Computed values

Calculations on MgLi2SbS4 (I-42m) with DFT-PBEsol (remark: without LO-TO splitting) yield a highest-frequency Γ mode without LO–TO splitting of 363 1/cm. Calculations on InKO2 (P63/mmc) with DFT-PBEsol (remark: without LO-TO splitting) yield a highest-frequency Γ mode without LO–TO splitting of 497 1/cm.